## bare W(110), reaction MoOF4 → MoOF4* (between the inhibitors) at a full inhibitor layer of butanethiol (bound by BuSH → C4H9S* + ½ H2; 6.1 per nm²), less one molecule per cell,, 1.48 nm² cell, gas at 10 Pa
transition-state theory on optB88-vdW//r²SCAN+rVV10 results
remark: not checked against measurements; from a constrained structure, not a true saddle; the adsorbed precursor is ionized, so this holds only at about one per cell; the reference layer relaxed to a lower form; the top may be a constrained point on the way into the layer; with estimated vibrations
log₁₀ of the net reaction rate per surface site (s⁻¹) at 250 °C, side reactions ignored: 4.2
log₁₀ of the net reaction rate per surface site (s⁻¹) at 400 °C, side reactions ignored: 4.1
log₁₀ of the net reaction rate per surface site (s⁻¹) at 550 °C, side reactions ignored: 1.5

## amorphous HfO<sub>2</sub> surface bearing 6.7 OH groups per nm², reaction O-[C3H9Si]* + InMe3 → O-InMe2* + [C3H9Si]Me (InMe3 = trimethylindium) at a full inhibitor layer of (dimethylamino)trimethylsilane (bound by SiMe3(NMe2) + H* → SiC3H9* + C2H7N; 2.5 per nm²), surface cell area 1.19 nm², p = 10 Pa
transition-state theory on rev-vdW-DF2//r²SCAN+rVV10 results
remark: not checked against measurements; from a constrained structure, not a true saddle; one patch of a glass that a learned potential made; with estimated vibrations
log₁₀ of the net reaction rate per surface site (s⁻¹) at 150 °C, side reactions ignored: -19.2
log₁₀ of the net reaction rate per surface site (s⁻¹) at 250 °C, side reactions ignored: -16.3
log₁₀ of the net reaction rate per surface site (s⁻¹) at 350 °C, side reactions ignored: -14.2

## bare TiN(100), reaction [C3H4F3S]* + MoCl5 → Cl* + [C3H4F3S]MoCl4 at a full inhibitor layer of CF3C2H4SH (bound by CF3C2H4SH → C3H4SF3* + ½ H2; 5.6 per nm²), 1.78 nm² cell, gas at 10 Pa
transition-state theory on rev-vdW-DF2//r²SCAN+rVV10 results
remark: not checked against measurements; from a constrained structure, not a true saddle; the final products' energy is unknown; the top may be a constrained point on the way into the layer; with estimated vibrations
log₁₀ of the net reaction rate per surface site (s⁻¹) at 250 °C, side reactions ignored: -40.7
log₁₀ of the net reaction rate per surface site (s⁻¹) at 400 °C, side reactions ignored: -32.2
log₁₀ of the net reaction rate per surface site (s⁻¹) at 550 °C, side reactions ignored: -26.7

## Mo(110) with a (2×1) array of threefold-coordinated O adatoms at a coverage of 0.5 ML, reaction HfCp(NMe2)3 → Hf(NMe2)3* + C5H5* (HfCp(NMe2)3 = (cyclopentadienyl)tris(dimethylamido)hafnium), surface cell area 1.12 nm², p = 10 Pa
transition-state theory on rev-vdW-DF2//r²SCAN+rVV10 results
remark: this method missed its lab check on sticking probabilities; a higher saddle may lie on the way; crowded by its periodic images; the product can fall back, so it assumes a further step that takes 1 s; the saddle may be that of another motion; with estimated vibrations
log₁₀ of the net reaction rate per surface site (s⁻¹) at 150 °C, side reactions ignored: -1.7
log₁₀ of the net reaction rate per surface site (s⁻¹) at 250 °C, side reactions ignored: -2.2
log₁₀ of the net reaction rate per surface site (s⁻¹) at 350 °C, side reactions ignored: -2.6
log₁₀ of the net reaction rate per surface site (s⁻¹) at 450 °C, side reactions ignored: -3.7

## clean (0001) surface of cobalt, reaction Si(nPr)(OMe)3 → Si(nPr)(OMe)2* + OMe* (Si(nPr)(OMe)3 = trimethoxy(propyl)silane), surface cell area 1.47 nm², p = 10 Pa
transition-state theory on rev-vdW-DF2//r²SCAN+rVV10 results
remark: this method missed its lab check on sticking probabilities; a higher saddle may lie on the way; a lower path may exist; the product can fall back, so it assumes a further step that takes 1 s
log₁₀ of the net reaction rate per surface site (s⁻¹) at 150 °C, side reactions ignored: -2.1
log₁₀ of the net reaction rate per surface site (s⁻¹) at 250 °C, side reactions ignored: -4.8
log₁₀ of the net reaction rate per surface site (s⁻¹) at 350 °C, side reactions ignored: -6.6
log₁₀ of the net reaction rate per surface site (s⁻¹) at 450 °C, side reactions ignored: -7.8

## bare Ru(0001), reaction [C3H5O]* + HfCl4 → Cl* + [C3H5O]HfCl3* at a full inhibitor layer of acetone (bound by acetone → C3H5O* + ½ H2; 4.4 per nm²), 1.57 nm² cell, gas at 10 Pa
transition-state theory on optB88-vdW//r²SCAN+rVV10 results
remark: not checked against measurements; from a constrained structure, not a true saddle; the product can fall back, so it assumes a further step that takes 1 s; the top may be a constrained point on the way into the layer; with estimated vibrations
log₁₀ of the net reaction rate per surface site (s⁻¹) at 150 °C, side reactions ignored: -1.0
log₁₀ of the net reaction rate per surface site (s⁻¹) at 250 °C, side reactions ignored: -3.3
log₁₀ of the net reaction rate per surface site (s⁻¹) at 350 °C, side reactions ignored: -4.9

## β-Si3N4(0001) with 6.0 OH and 6.0 NH per nm², carrying the product of O-H* + Mo(PhEt)2 → O-Mo(PhEt)(PhEt·H)*, reaction Mo(PhEt)(PhEt·H)* + H2 → MoH(PhEt)* + PhEt·H2, surface cell area 1.50 nm², p = 10 Pa
transition-state theory on r²SCAN+rVV10 results
remark: not checked against measurements; a higher saddle may lie on the way; a lower path may exist; the reference surface relaxed to a lower form; the slab has a lower form; the surface rearranged as it relaxed; with estimated vibrations
log₁₀ of the net reaction rate per surface site (s⁻¹) at 150 °C, side reactions ignored: -8.6
log₁₀ of the net reaction rate per surface site (s⁻¹) at 250 °C, side reactions ignored: -6.3
log₁₀ of the net reaction rate per surface site (s⁻¹) at 350 °C, side reactions ignored: -4.8
log₁₀ of the net reaction rate per surface site (s⁻¹) at 450 °C, side reactions ignored: -3.7

## amorphous SiO2 with 4.1 OH per nm², reaction O-H* + AlH3(NMe3) → O-AlH2(NMe3)* + H2 (AlH3(NMe3) = trihydrido(trimethylamine)aluminium), 1.45 nm² cell, gas at 10 Pa
transition-state theory on rev-vdW-DF2//r²SCAN+rVV10 results
remark: this method missed its lab check on sticking probabilities; one patch of a glass that a learned potential made; the slab has a lower form
log₁₀ of the net reaction rate per surface site (s⁻¹) at 150 °C, side reactions ignored: 4.4
log₁₀ of the net reaction rate per surface site (s⁻¹) at 250 °C, side reactions ignored: 4.4
log₁₀ of the net reaction rate per surface site (s⁻¹) at 350 °C, side reactions ignored: 4.2
log₁₀ of the net reaction rate per surface site (s⁻¹) at 450 °C, side reactions ignored: 3.8

## amorphous WO<sub>3</sub> with 4.1 OH/nm² (model of the native oxide on W), reaction [C4H9O3P]H* + HfCl4 → [C4H9O3P]HfCl3* + HCl at a full inhibitor layer of butylphosphonic acid (bound by BuPO3H2 + OH* → PC4H10O3* + H2O; 1.4 per nm²), less one molecule per cell,, surface cell area 1.46 nm², p = 10 Pa
transition-state theory on r²SCAN+rVV10 results
remark: not checked against measurements; one patch of a glass that a learned potential made; with estimated vibrations
log₁₀ of the net reaction rate per surface site (s⁻¹) at 150 °C, side reactions ignored: 4.2
log₁₀ of the net reaction rate per surface site (s⁻¹) at 250 °C, side reactions ignored: 4.1
log₁₀ of the net reaction rate per surface site (s⁻¹) at 350 °C, side reactions ignored: 4.1

## amorphous TiO2 with 4.1 OH per nm², carrying the product of O-H* + Mo(PhEt)2 → O-Mo(PhEt)(PhEt·H)*, reaction Mo(PhEt)(PhEt·H)* + H2 → Mo(PhEt·H)(H2)* + PhEt (with the co-reactant's H-H bond parted), 1.46 nm² cell, gas at 10 Pa
transition-state theory on HSE06-D3(BJ)//r²SCAN+rVV10 results
remark: not checked against measurements; a higher saddle may lie on the way; a lower path may exist; an unconfirmed saddle; from a constrained structure, not a true saddle; its electronic state is in doubt; one patch of a glass that a learned potential made; the precursor's own reaction is doubtful
log₁₀ of the net reaction rate per surface site (s⁻¹) at 150 °C, side reactions ignored: -10.9
log₁₀ of the net reaction rate per surface site (s⁻¹) at 250 °C, side reactions ignored: -8.1
log₁₀ of the net reaction rate per surface site (s⁻¹) at 350 °C, side reactions ignored: -6.1
log₁₀ of the net reaction rate per surface site (s⁻¹) at 450 °C, side reactions ignored: -4.7

## hydroxylated wurtzite ZnO(0001), with 5.6 bridging OH per nm², reaction [C6H6N]* + Ru(EtCp)2 → EtCp* + [C6H6N]Ru(EtCp) (Ru(EtCp)2 = bis(ethylcyclopentadienyl)ruthenium) at a full inhibitor layer of aniline (bound by aniline + OH* → C6H6N* + H2O; 4.9 per nm²), 1.44 nm² cell, gas at 10 Pa
transition-state theory on HSE06-D3(BJ)//r²SCAN+rVV10 results
remark: not checked against measurements; a surface atom is drawn up, over an unknown barrier; from a constrained structure, not a true saddle; the final products' energy is unknown; the polar slab has an unscreened field; with estimated vibrations
log₁₀ of the net reaction rate per surface site (s⁻¹) at 150 °C, side reactions ignored: -65.6
log₁₀ of the net reaction rate per surface site (s⁻¹) at 250 °C, side reactions ignored: -53.2
log₁₀ of the net reaction rate per surface site (s⁻¹) at 350 °C, side reactions ignored: -44.8

## amorphous MoO<sub>3</sub> with an OH density of 4.1 nm⁻², as a model of native Mo oxide, reaction Ru(EtCp)2 → C14H17Ru* + H* (by C-H scission; Ru(EtCp)2 = bis(ethylcyclopentadienyl)ruthenium) at a full inhibitor layer of butanethiol (bound by BuSH + OH* → C4H9S* + H2O; 4.1 per nm²), surface cell area 1.46 nm², p = 10 Pa
transition-state theory on HSE06-D3(BJ)//r²SCAN+rVV10 results
remark: not checked against measurements; a higher saddle may lie on the way; a surface atom is drawn up, over an unknown barrier; from a constrained structure, not a true saddle; its electronic state is in doubt; one patch of a glass that a learned potential made; the product can fall back, so it assumes a further step that takes 1 s; with estimated vibrations
log₁₀ of the net reaction rate per surface site (s⁻¹) at 150 °C, side reactions ignored: -19.4
log₁₀ of the net reaction rate per surface site (s⁻¹) at 250 °C, side reactions ignored: -18.4
log₁₀ of the net reaction rate per surface site (s⁻¹) at 350 °C, side reactions ignored: -17.6

## Co native oxide surface model: wurtzite CoO(0001), 5.7 OH/nm², all bridging, reaction O-[C3H9Si]* + Ru(EtCp)2 → O-Ru(EtCp)* + [C3H9Si]EtCp (Ru(EtCp)2 = bis(ethylcyclopentadienyl)ruthenium) at a full inhibitor layer of (dimethylamino)trimethylsilane (bound by SiMe3(NMe2) + H* → SiC3H9* + C2H7N; 2.8 per nm²), surface cell area 1.40 nm², p = 10 Pa
transition-state theory on rev-vdW-DF2//r²SCAN+rVV10 results
remark: not checked against measurements; from a constrained structure, not a true saddle; the final products' energy is unknown; this method nearly closes the oxide's gap; with estimated vibrations
log₁₀ of the net reaction rate per surface site (s⁻¹) at 150 °C, side reactions ignored: -69.0
log₁₀ of the net reaction rate per surface site (s⁻¹) at 250 °C, side reactions ignored: -56.0
log₁₀ of the net reaction rate per surface site (s⁻¹) at 350 °C, side reactions ignored: -47.2

## clean (111) surface of copper, reaction Co(CO)3(NO) → Co(CO)2(NO)* + CO* at a full inhibitor layer of butanethiol (bound by BuSH → C4H9S* + ½ H2; 6.1 per nm²), surface cell area 1.48 nm², p = 10 Pa
transition-state theory on optB88-vdW//r²SCAN+rVV10 results
remark: not checked against measurements; from a constrained structure, not a true saddle; the final products' energy is unknown; the inhibitors move aside, over an unknown barrier; with estimated vibrations
log₁₀ of the net reaction rate per surface site (s⁻¹) at 150 °C, side reactions ignored: -42.6
log₁₀ of the net reaction rate per surface site (s⁻¹) at 250 °C, side reactions ignored: -34.5
log₁₀ of the net reaction rate per surface site (s⁻¹) at 350 °C, side reactions ignored: -29.0

## amorphous Al2O3 with 7.2 OH per nm², reaction MoCl5 → MoCl4* + Cl* at a full inhibitor layer of octylphosphonic acid (bound by OctPO3H2 → OctPO3H2*; 4.5 per nm²), 1.11 nm² cell, gas at 10 Pa
transition-state theory on r²SCAN+rVV10 results
remark: not checked against measurements; from a constrained structure, not a true saddle; one patch of a glass that a learned potential made; the final products' energy is unknown; the reference layer relaxed to a lower form; the slab has a lower form; with estimated vibrations
log₁₀ of the net reaction rate per surface site (s⁻¹) at 250 °C, side reactions ignored: -43.9
log₁₀ of the net reaction rate per surface site (s⁻¹) at 400 °C, side reactions ignored: -34.6
log₁₀ of the net reaction rate per surface site (s⁻¹) at 550 °C, side reactions ignored: -28.7

## AlN(0001) with its topmost Al atoms 75% NH<sub>2</sub>-capped and 25% NH<sub>3</sub>-capped, following MoOF<sub>4</sub> chemisorption via N-H* + MoOF<sub>4</sub> → N-MoOF<sub>3</sub>* + HF, reaction MoOF3* + H2 → MoHF3(OH)*, surface cell area 1.00 nm², p = 10 Pa
transition-state theory on r²SCAN+rVV10 results
remark: not checked against measurements; the adsorbed and transition states count from slightly different forms of the surface; the polar slab has an unscreened field; the precursor's own reaction is doubtful; the product can fall back, so it assumes a further step that takes 1 s; the reference surface relaxed to a lower form; with estimated vibrations
log₁₀ of the net reaction rate per surface site (s⁻¹) at 150 °C, side reactions ignored: -22.2
log₁₀ of the net reaction rate per surface site (s⁻¹) at 250 °C, side reactions ignored: -20.2
log₁₀ of the net reaction rate per surface site (s⁻¹) at 350 °C, side reactions ignored: -18.8
log₁₀ of the net reaction rate per surface site (s⁻¹) at 450 °C, side reactions ignored: -17.9

## bare cubic TaN(100), distorted, reaction Si(nPr)(OMe)3 → C6H15O3Si* + H* (by C-H scission, with the H going to the surface's N; Si(nPr)(OMe)3 = trimethoxy(propyl)silane), surface cell area 1.54 nm², p = 10 Pa
transition-state theory on rev-vdW-DF2//r²SCAN+rVV10 results
remark: this method missed its lab check on sticking probabilities; a structure isn't fully relaxed; its electronic state is in doubt; the ideal slab's distortion is peculiar to this cell; the product can fall back, so it assumes a further step that takes 1 s; with estimated vibrations
log₁₀ of the net reaction rate per surface site (s⁻¹) at 150 °C, side reactions ignored: -8.1
log₁₀ of the net reaction rate per surface site (s⁻¹) at 250 °C, side reactions ignored: -6.9
log₁₀ of the net reaction rate per surface site (s⁻¹) at 350 °C, side reactions ignored: -6.0
log₁₀ of the net reaction rate per surface site (s⁻¹) at 450 °C, side reactions ignored: -5.4